Computed values

MnSiB [Pmn21], spin-unpolarized | DFT (PBE) | formation energy from the elements -0.08 eV atom⁻¹
silver tetrathiotungstate [I-42m] | r2SCAN+rVV10 | formation energy from the elements -0.34 eV atom⁻¹
lithium rhenium nitride LiReN2 [R-3m] | r2SCAN+rVV10 | formation energy from the elements -0.71 eV atom⁻¹
BaMg2Si2 [I4/mmm] | r2SCAN meta-GGA | formation energy from the elements -0.40 eV atom⁻¹
CsNiCl3 [P63/mmc] | r2SCAN+U | formation energy from the elements -1.60 eV atom⁻¹
LiSmO2 [Pnma] | DFT (PBEsol) | formation energy from the elements -2.88 eV atom⁻¹
rubidium lithium scandium iodide Rb2LiScI6 [I4/m] | r2SCAN+rVV10 | formation energy from the elements -1.54 eV atom⁻¹
intermetallic BaAuIn3 [I4mm] | r2SCAN meta-GGA | formation energy from the elements -0.61 eV atom⁻¹
AlB2-type molybdenum diboride | r2SCAN meta-GGA | formation energy from the elements -0.28 eV atom⁻¹ [experimental value: formation enthalpy = -96.2 kJ/mol (hexagonal, 298 K)]
WSb2O6 [P21/c] | DFT (PBE) | formation energy from the elements -1.58 eV atom⁻¹
MoSiO5 [P4/n] | r2SCAN meta-GGA | formation energy from the elements -2.44 eV atom⁻¹
potassium copper zirconium telluride KCuZrTe3 [Cmcm] | DFT (PBE) | formation energy from the elements -0.80 eV atom⁻¹